Calculated properties

Within DFT (PBEsol), the (001) facet of Sc4AsSe4 in I4/m, No. 87 (t_film = 10.8 Å) is found to have an electron work function of 4.00 eV.